Computed values

MgRh$_2$S$_4$ (Fd-3m) | AM05 | electron effective mass 0.38 electron masses
ordered Mg$_{0.5}$Cd$_{0.5}$Se$_{0.5}$Te$_{0.5}$ (R3m) | GLLB-SC | electron effective mass 0.16 electron masses
BaRhO$_6$I (P312), at 5 GPa | TASK | electron effective mass 1.37 electron masses
CF$_4$ (Cmc2$_1$), at 1 GPa | HSE06+D3 | electron effective mass 0.66 electron masses
defect chalcopyrite HgGa$_2$Se$_4$ | r²SCAN | electron effective mass 0.14 electron masses
ordered Cs$_2$Rb$_2$Zn$_{0.5}$Hg$_{0.5}$Bi$_2$ (C2/m), at 1.5 GPa | WC | electron effective mass 0.24 electron masses
CsRb3P2F10 (Pmm2) | GGA-PBEsol | electron effective mass 2.09 electron masses
AgNa2VSe4 (I-42m), on the lattice of KNa2VSe4 | GGA-PBEsol | electron effective mass 0.42 electron masses
In$_2$O$_3$ (C2/m), at 2 GPa | r²SCAN | electron effective mass 0.16 electron masses; vs experimental value: In2O3 (Ia-3) at ambient pressure: electron mass = 0.3 m_e (crystalline)
TaVO5 (Pmc21), +4.5% biaxial strain in the (001) plane, other dimensions held | GGA-PBEsol | electron effective mass 1.34 electron masses
PdGeS$_2$Se (C2/m), biaxially strained by -0.75% in the (010) plane | revTPSS | electron effective mass 0.38 electron masses
Pb$_4$CdS$_2$Se$_3$ (R-3m) | GGA-PBEsol | electron effective mass 0.12 electron masses
Cs$_2$PbClI$_3$ (Immm) | HSE06 | electron effective mass 0.22 electron masses
SrCu$_2$O$_2$ (I4$_1$/amd), biaxially strained by -2% in the (100) plane | GGA-PBEsol | electron effective mass 0.38 electron masses
PbBeZn$_2$Se$_4$ (P3m1) | HSE06 | electron effective mass 0.91 electron masses
ordered NaAl$_{0.5}$Ga$_{0.5}$S$_{0.5}$Se$_{1.5}$ (P1) | GGA-PBEsol | electron effective mass 0.23 electron masses